Calculated properties

Q: What does TASK on r2SCAN geometries give for cubic SiC (3C, F-43m) with 6.25% of the silicon atoms replaced by vanadium (3.0×10²¹ cm⁻³) (periodic impurity array (q = 0), undoped r2SCAN latt. params., site sym. -42m, w/o SOC) (remark: not checked against measurements; another form is close in energy, and other methods may prefer it)?
A: The band centre of the lowest spin-majority V d band within the conduction band, measured from the valence band maximum is 2.82 eV, the lower band edge of the lowest majority-channel V d resonance in the conduction band with respect to the VBM is 2.07 eV, the top of the lowest vanadium d level, majority spin, in the conduction band, above the valence band edge is 3.65 eV, the occupied fraction of the lowest V d-derived majority-spin level inside the conduction band is 0.0 % and the V weight of the lowest majority-spin V d level in the conduction band is 66 %.

Q: What does optB86b-vdW on r2SCAN geometries give for vacancy-mediated scandium diffusion in niobium nitride (P-6m2) (occupying the Nb lattice site, associated with a missing Nb atom) (remark: not checked against measurements; activation energies built on it missed their lab check)?
A: The migration barrier within the (001) plane is 3.08 eV, the upper-bound activation energy for migration in three dimensions is 3.45 eV and the energy of the highest solute–vacancy exchange transition state above the lowest-energy solute–vacancy pair is 1.82 eV.

Q: What does PBEsol on HSE06 geometries give for the oxygen interstitial next to nitrogen at a substitutional site in germanium (at the measured lattice, charge 0, spin 1/2, about C1 symmetry, nucleus: Ge with 4 Ge at 2.45 Å, 4.01 Å from the atom with the most spin) (remark: the isotropic part lacks core polarization)?
A: The a_iso(⁷³Ge) is -16.2 MHz and the anisotropic ⁷³Ge hyperfine coupling constant b (A∥ = a + 2b) is -1.63 MHz.

Q: What does r2SCAN meta-GGA give for an O atom (bonded to 1 In and 3 Zn; to 2 In and 2 Zn without the defect; 2.88 Å from the defect) at an O vacancy holding one H (charge -1; as H on metal; the missing O was bonded to 4 Zn; nearest metals Zn at 1.8 Å, Zn at 1.9 Å, Zn at 2.1 Å, Zn at 2.1 Å and Ga at 3.5 Å) in amorphous In-Ga-Zn oxide (In:Ga:Zn = 5:1:6) (remark: such values missed their lab check; a learned potential made the glass; it may ionize in a larger cell; metals trap two of the electrons, and in HSE06 such forms are almost never as stable as charge +1)?
A: The ¹⁷O QCC (C_Q) is 3.32 MHz and the EFG asymmetry parameter η is 0.25.

Task: estimate the HSE06 on r2SCAN geometries result for a Ga atom (bonded to 4 O at 1.81 to 1.93 Å) in amorphous Ga-Zn-O with Ga:Zn = 5:1 (quenched structure 4, no defects) (remark: such values missed their lab check; a learned potential made the glass).
Answer: ⁷¹Ga NMR quadrupolar coupling parameter C_Q 20.8 MHz

Task: estimate the HSE06 hybrid DFT result for a zinc atom occupying an aluminum lattice site in ordered In0.25Al0.75P (P-43m) (alloy with ordered site occupancies) (remark: this charge state isn't settled).
Answer: r_min(Zn–P), charge state q = +1 2.39 Å, displacement of Zn from the lattice site in charge state +1 0.03 Å, r_min(Zn–P), charge state q = 0 2.39 Å, displacement of Zn from the lattice site in charge state 0 0.01 Å, r_min(Zn–P), charge state q = -1 2.39 Å and displacement of Zn from the lattice site in charge state -1 0.00 Å

Task: estimate the r2SCAN on r2SCAN+rVV10 geometries result for a surface Ni atom (bonded to 4 Si, and to 2 C of the adsorbate; 0.3 Å above the adsorbate-free surface's top heavy atom) beside intact adsorbed pyrrole on bare NiSi(010), in the setting Pnma, whose b is the shortest axis (coverage 0.89 per nm²) (remark: the thin slab distorts; the surface is metastable, as it has a lower form).
Answer: Bader charge on Ni in the ground state -0.29 e and q_Bader(Ni) with the core hole (hole charge included) 0.03 e

Q: What does DD-PBE0 on HSE06 geometries give for the hydrogen interstitial next to magnesium at a substitutional site in diamond (carbon) (charge 0, spin 1/2, about Cs symmetry, nucleus: Mg with 1 H at 1.56 Å and 10 C at 1.80 to 2.49 Å, part of the defect, 1.8 Å from the atom with the most spin)?
A: The Voronoi atomic spin population ρ is 0.053 electrons.

Task: estimate the r2SCAN+rVV10 on rescaled r2SCAN geometries result for He trapped at a vacancy of Al in trinickel aluminide (Pm-3m) (He coordinated by 12 Ni, vacancy formation energy included, He referenced to He gas and removed Al to elemental Al) (remark: not checked against measurements; run without spin, though r2SCAN would give the crystal moments).
Answer: heat of solution without zero-point correction 5.52 eV and solution energy with zero-point vibrational energy (ZPVE) evaluated at the r2SCAN level 5.60 eV

Task: estimate the r2SCAN meta-GGA result for an O atom (bonded to 1 In, 1 Ga and 2 Zn; 3.28 Å from the defect) at an O vacancy (charge 0; the missing O was bonded to 2 In and 1 Ga; nearest metals In at 1.4 Å, In at 2.3 Å, Ga at 2.4 Å, In at 3.1 Å and Zn at 3.2 Å) in melt-quenched amorphous InGaZnO4 (quench rate 3 K/ps) (remark: such values missed their lab check; a learned potential made the glass).
Answer: ¹⁷O QCC (C_Q) -2.08 MHz and EFG asymmetry parameter η 0.65

Task: estimate the HISS result for a Ge vacancy near the interface of SiO2 on Si0.75Ge0.25(110) strained to Si (2.8 Å into the Si0.75Ge0.25 from interface 1, at a site bonded to 4 Si, Fermi level at the VBM of Si0.75Ge0.25, against Ge) (remark: one site in one model; the defect moves or rebonds away from this site; not checked against measurements).
Answer: E_form(q = +2) 4.70 eV

Task: estimate the r2SCAN+rVV10 result for polar orthorhombic (Pca21) ZrO2 with Zn on 6.25% of the cation sites and Mo on 6.25% of the cation sites (stress-free, one quasi-random Zr28Zn2Mo2O64 cell) (remark: not checked against measurements).
Answer: direction-averaged optical permittivity 5.27

Task: estimate the r2SCAN meta-GGA result for an O atom (bonded to 1 In and 2 Ga; 3.51 Å from the defect) at interstitial H (charge -1; as a hydroxyl; nearest metals Ga at 2.4 Å, Ga at 2.5 Å, Ga at 2.7 Å, Ga at 2.8 Å and In at 3.2 Å) in amorphous In-Ga-O with In:Ga = 1:2 (remark: not checked against measurements; a learned potential made the glass; it may ionize in a larger cell; metals trap two of the electrons, and in HSE06 such forms are almost never as stable as charge +1; without the cell's charged background, about 0.2 eV higher per unit of positive charge; with the core hole its sign may differ).
Answer: initial-state O 1s core-level shift (CLS) from the mean O binding energy in the defect-free film -0.13 eV and O 1s BE shift (initial state only, same atom, defective minus pristine) -0.01 eV

Q: What does r2SCAN+rVV10//rev-vdW-DF2 give for H2* → 2 H* on Al/Sc-terminated Al3Sc(111) with 6.0 I atoms per nm² preadsorbed (surface cell area 1.16 nm²) (remark: the same calculation in rev-vdW-DF2 missed its lab check on clean surfaces' barriers)?
A: The intrinsic activation energy of the surface step, from the adsorbed reactant is 0.33 eV, the transition-state energy relative to the separately adsorbed products is 1.05 eV and the ETS relative to the gas-phase reactant is 0.29 eV.

Task: estimate the LAK on r2SCAN geometries result for an O atom (bonded to 3 Ga; 2.44 Å from the defect) at an O vacancy (charge +2; the missing O was bonded to 1 In and 3 Ga; nearest metals Ga at 2.2 Å, Ga at 2.3 Å, Ga at 2.3 Å, In at 2.7 Å and Ga at 3.0 Å) in amorphous In-Ga-O with In:Ga = 1:1 (remark: such values missed their lab check; a learned potential made the glass).
Answer: ¹⁷O QCC (C_Q) 6.21 MHz

Q: What does r2SCAN+rVV10 give for the band of the symmetric N-C stretch of CH3 bonded to N (mixed with the bend of OH bonded to two Al; rock of CH3 bonded to N; one mode per cell) at the reacting site after the step O-H* + SiMe2(NMe2)2 → O-SiMe2(NMe2)* + HNMe2 on hydroxylated α-Al2O3(0001), with 15.3 bridging OH per nm² (1.4 nm² cell) (remark: such values missed their lab check in r2SCAN+rVV10; the product may have lower forms)?
A: The harmonic normal-mode frequency is 980 1/cm.